{"compound": "CsRbZn2P2", "space_group": "P-3m1", "system": "K atom occupying a Cs lattice site, 1 out of 4", "method": "HSE06 hybrid DFT", "calculated largest spacing between adjacent energy levels near the Fermi level [eV]": 1.112, "calculated gap between the highest occupied and lowest unoccupied levels [eV]": 1.112}
{"compound": "Sc3In2Al3N8", "space_group": "P3m1", "system": "Lu atom occupying a Sc lattice site (site 2 of 3), x_Lu = 16.7%", "method": "r2SCAN meta-GGA", "calculated largest spacing between adjacent energy levels near the Fermi level [eV]": 1.537, "calculated gap between the highest occupied and lowest unoccupied levels [eV]": 1.537}
{"compound": "Mg7InSn2", "space_group": "I4/mmm", "system": "Bi substituting for Sn, 25% Bi", "method": "MS-PBEl", "D(E) averaged from about 0.4 eV below to about 0.4 eV above E_F [states/eV per atom]": 0.298}
{"compound": "Ta3Nb4", "space_group": "I4/mmm", "system": "Mo atom occupying a Ta lattice site (site 1 of 2), 1 out of 15", "method": "BEEF-vdW", "D(E) averaged from about 0.4 eV below to about 0.4 eV above E_F [states/eV per atom]": 1.386}
{"compound": "W5Mo3", "space_group": "P4/mmm", "system": "neutral Mo monovacancy (site 2 of 2), 32 atoms per supercell", "method": "r2SCAN meta-GGA", "D(E) averaged from about 0.4 eV below to about 0.4 eV above E_F [states/eV per atom]": 0.543}
{"compound": "FePtNi2(100) surface", "space_group": "I-4m2", "system": "3.6 Å thick layer", "method": "HSE06 hybrid DFT", "D(E) averaged from about 0.2 eV below to about 0.2 eV above E_F [states/eV per atom]": 0.218, "spin polarisation near the Fermi level [%]": 18.29, "highest spin moment of any atom [Bohr magnetons]": 3.520}
{"compound": "Ti2VC3(100) surface", "space_group": "I4/mmm", "system": "7.5 Å thick layer", "method": "MACE-MPA-0 (machine-learned potential)", "surface energy [J m⁻²]": 3.19}
{"compound": "Tl3SeF", "space_group": "P21/m", "method": "PET-MAD-S 1.6 (machine-learned potential)", "mean atomic volume [A^3/atom]": 28.9}
{"compound": "BaPt3Cu2", "space_group": "P6/mmm", "system": "neutral interstitial H atom, 36-atom supercell, referenced to the pure elements", "method": "optB88-vdW", "remark": "doubtful: it includes the strain energy of another functional's geometry", "defect formation enthalpy ΔH_f [eV]": 0.35}
{"compound": "Ga3Al2P5", "space_group": "Imm2", "method": "r2SCAN meta-GGA", "formation energy per atom [eV atom⁻¹]": -0.61}
{"compound": "YbAgBi", "space_group": "P63mc", "system": "Pb atom occupying a Bi lattice site, 1 out of 12", "method": "HSE12", "remark": "doubtful", "D(E) averaged from about 0.4 eV below to about 0.4 eV above E_F [states/eV per atom]": 0.094}
{"compound": "MgYTl", "system": "(10-10) film, about 13 Å thick, with Au for the outermost Tl", "method": "r²SCAN+rVV10", "E_vac − E_F [eV]": 3.15}
{"compound": "MgScGa", "system": "(110) slab, thickness t ≈ 9 Å", "method": "DFT (PBEsol)", "a [angstrom]": 4.532, "unit cell dimension b [angstrom]": 6.409, "mean nearest-neighbour distance [angstrom]": 2.733, "thickness between the outermost atoms [angstrom]": 6.865}
{"compound": "In4PAs3", "space_group": "R-3m", "system": "neutral In monovacancy (next to 6 As), 32 atoms per supercell", "method": "r2SCAN meta-GGA", "D(E) averaged from about 0.4 eV below to about 0.4 eV above E_F [states/eV per atom]": 0.505}
{"compound": "Pd7InGe2", "space_group": "Fmmm", "system": "As substituting for Ge, 1 in 6", "method": "PET-MAD-S 1.6 (machine-learned potential)", "substitution energy [eV]": 0.20}
{"compound": "In2AlP3", "space_group": "C2221", "method": "r²SCAN+D4", "calculated largest spacing between adjacent energy levels near the Fermi level [eV]": 1.931, "calculated gap between the highest occupied and lowest unoccupied levels [eV]": 1.931}